{"compound": "orthorhombic NaMnF3", "space_group": "Cmcm", "method": "HSE06", "maximum local magnetic moment [Bohr magnetons]": 4.26, "μ_0M_s [T]": 0.00, "energetic preference for ferromagnetism over the lowest-lying alternative ordering [meV per magnetic atom]": -10}